LDA run on PtSe₆SnTi (R3, no. 146) (remark: doubtful: it includes the strain energy of another functional's geometry) finished: formation energy per atom = -0.55 eV per atom
PBEsol run on GeHgS2 (P3m1) finished: formation energy per atom = -0.17 eV per atom